When solid Fe3(CO)9S2 (molecular crystal, space group P-1, 2 formula units per primitive cell) is calculated with rev-vdW-DF2 (remark: this method missed its lab check on differences between like compounds; this functional's sublimation energies depend on the pseudopotentials), the energy of sublimation in the static-lattice approximation is 109.7 kJ/mol, the ΔH_subl at T = 298 K is 105.0 kJ/mol, the E_coh (relative to isolated molecules at the in-crystal geometry) is 113.2 kJ/mol and the ΔE_relax (isolated molecule, crystal geometry → optimized geometry) is -3.5 kJ/mol.
When the reaction O(surface) + H2S(g) → S(surface) + H2O(g) on initially bare α-Al2O3(0001), after replacing 7.3 O per nm² by S (surface area of 1.37 nm² per cell) is calculated with rev-vdW-DF2//r2SCAN+rVV10 (remark: not checked against measurements; a rebuilt layer, which a real surface needn't reach), the mean reaction energy between zero coverage and this coverage is 0.58 eV and the coverage-averaged reaction energy, 5.1 nm⁻² → this coverage is 0.61 eV.
When BAs (space group F-43m) (under a constant hydrostatic tension of 2 GPa, in tension along [100], other stresses relaxed, stress and strain counted from the hydrostatic state) is calculated with r2SCAN, the B-As bond length (most elongated bond of this type) under a tensile strain of 27.5% is 2.283 Å, the B-As bond length (most elongated bond of this type) under a tensile strain of 30% is 2.304 Å, the B-As bond length (most elongated bond of this type) under a tensile strain of 32.5% is 2.326 Å, the B-As bond length (most elongated bond of this type) under a tensile strain of 35% is 2.347 Å and the B-As bond length (most elongated bond of this type) under a tensile strain of 37.5% is 2.367 Å.
We ran ωB97M-V/SMD//B3LYP-D4 with 12 explicit outer waters on aqueous-phase [Ni(C3H4N2)2(OH)(H2O)3]+ (octahedral, triplet, ligand bound by 2 ring N, protonated at ring N ×2; ligand, in any protonation state: imidazole) and found that its total outer-water charge (IAO) is 0.10 e.